Calculated properties

formula	system	theory	remark	result
amorphous InGaZnO4	Zn atom (bonded to 4 O; 2.44 Å from the defect) at interstitial H (charge -1; as H on metal; nearest metals In at 1.8 Å, In at 2.2 Å, Zn at 2.4 Å, Ga at 3.1 Å and Ga at 3.3 Å)	LAK on r2SCAN geometries	such values missed their lab check; a learned potential made the glass; usually not the lowest form at this charge; includes a lasting rearrangement of the glass	quadrupole coupling C_Q of ⁶⁷Zn -21.8 MHz
aqueous Ge-O scission with H2O2 as the etching species (no O-O cleavage, GeF3-OGe(OH)3 cluster for GeO2)	3 extra explicit H2O, [etchant] = 1 M, associative pathway	PBE0-D3(BJ)/SMD//B3LYP-D4	this method missed its lab check; the change with temperature is unreliable	log10 of the Eyring rate per bond in s⁻¹ (80 °C, 1 mol/L of etchant) 6.8
amorphous In-Ga oxide (In:Ga = 1:1)	O atom (bonded to 3 In; 3.03 Å from the defect) at an O vacancy (charge 0; the missing O was bonded to 2 In and 2 Ga; nearest metals In at 2.0 Å, Ga at 2.0 Å, Ga at 2.4 Å, In at 2.9 Å and In at 3.4 Å)	DFT-r2SCAN	not checked against measurements; a learned potential made the glass; with the core hole its sign may differ	initial-state O 1s binding-energy shift (relative to its element's mean in the defect-free film) -0.19 eV; initial-state O 1s binding-energy shift (relative to the same atom without the defect) 0.17 eV
wurtzite Al0.67Sc0.33N(0001) grown on Pt(111) and capped with Pd(111), under short-circuit conditions	8 cation planes thick, ordered alloy with zigzag chains of the rarer cation, fcc Pt and fcc Pd strained to fit the film, abrupt single-domain model, polarized toward the top interface	PBEsol on r2SCAN+rVV10 geometries	not checked against measurements	out-of-plane electric field in the film (negative if it opposes the polarization) 0.0 MV/cm